First-principles data

InS9 (R-3) was studied in HSE06, where its E_form equals 0.02 eV/atom.
Ge3SiO8 (Cmmm) was studied in r²SCAN0, where its E_form equals -2.12 eV/atom.
RbBaTiTaO6 (No. 156) was studied in r²SCAN, where its E_form equals -3.11 eV/atom.
Within HSE06, SrNb2N4 (Pnma) is found to have an E_form of -1.04 eV/atom.
Ba3SrO4 (No. 139) was studied in HSE06, where its E_form equals -2.58 eV/atom.
Os2Ir3Ga2Al7 (P-4n2) was studied in r²SCAN, where its E_form equals -0.66 eV/atom.
Th2PN2H (Cmcm) was studied in r²SCAN+D4, where its E_form equals -1.54 eV/atom.
Within vdW-DF-cx, HfNb2S9 (P21/m) (no spin) is found to have an E_form of -1.02 eV/atom.
Within r²SCAN+rVV10, SnGe7Te8 (R3m) is found to have an E_form of -0.07 eV/atom.
Within HSE06, wurtz-stannite Li2CdGeO4 is found to have an E_form of -1.83 eV/atom.
Nb3TeIBr3Cl3 (No. 8) was studied in r²SCAN+rVV10, where its E_form equals -1.19 eV/atom.
Within r²SCAN+U, Ti3Ta2V4WO20 (No. 8) is found to have an E_form of -2.88 eV/atom.
LaNpO4 (No. 123) was studied in r²SCAN+U, where its E_form equals -3.51 eV/atom.
Within r²SCAN+rVV10, Zn2InAsSe2 (Imm2) is found to have an E_form of -0.63 eV/atom.
CaGa2AlON3 (No. 160) was studied in r²SCAN, where its E_form equals -1.46 eV/atom.
Within r²SCAN+U, Ti2WO6 (P-31m) is found to have an E_form of -2.81 eV/atom.
CuCdAuSiTe4 (No. 82) was studied in HSE06+D3, where its E_form equals -0.14 eV/atom.
Zr3Pb (No. 221) was studied in r²SCAN+rVV10, where its E_form equals -0.24 eV/atom.
fergusonite YNbO4 (No. 15) was studied in r²SCAN+rVV10, where its E_form equals -3.52 eV/atom.
Ca12Al8Sb15As (No. 6) was studied in r²SCAN, where its E_form equals -0.87 eV/atom.
Within r²SCAN+rVV10, Sn2GeTeSe2 (No. 62) is found to have an E_form of -0.31 eV/atom.
Within r²SCAN+rVV10, SnSiAs2 (P3m1) is found to have an E_form of 0.01 eV/atom.
rock-salt NaF was studied in r²SCAN, where its E_form equals -2.95 eV/atom. Experiment gives it a formation enthalpy of -135.95 kcal/mol (291 K).
Within r²SCAN+rVV10, KSc2ZrO2N2 (No. 166) is found to have an E_form of -2.62 eV/atom.